Compound, Case, Method, Remark, Result
a-SiO2 with 4.1 OH/nm², "reaction O-H* + O-Sb(OEt)2* → (O)2Sb(OEt)* + EtOH (later ligand exchange; following O-H* + Sb(OEt)3 → O-Sb(OEt)2* + EtOH; the grafted Sb is bonded to one O of the surface), 1.45 nm² cell", transition-state theory on r2SCAN+rVV10, this method missed its lab check on barriers; one patch of a glass that a learned potential made; the products lie above the transition state, log10 of the rate constant of crossing the barrier in s⁻¹ (100 °C) 4.7; log10 of the rate constant of crossing the barrier in s⁻¹ (200 °C) 6.4; log10 of the rate constant of crossing the barrier in s⁻¹ (300 °C) 7.5; log10 of the rate constant of crossing the barrier in s⁻¹ (400 °C) 8.2
β-Si3N4(0001) slab covered with 6.0 F/nm² and 6.0 NH/nm², "etch step (*N)2SiF2 + HF(g) + HF(g) → (*N)SiF3 + *NH + HF(g) (HF breaking the Si-N back bond, with a second HF as the proton's relay; once the site has reacted with 1 HF; the site also has a dative bond to *NH2), 1.50 nm² cell", transition-state theory on RPBE//r2SCAN+rVV10, r2SCAN+rVV10 missed its lab check on barriers; a higher saddle may lie on the way; a lower path may exist, "log10 of the rate constant of crossing the barrier in s⁻¹ (from the adsorbed state, 25 °C) -25.7; log10 of the rate constant of crossing the barrier in s⁻¹ (from the adsorbed state, 250 °C) -9.6; log10 of the rate constant of crossing the barrier in s⁻¹ (from the adsorbed state, 600 °C) -1.1"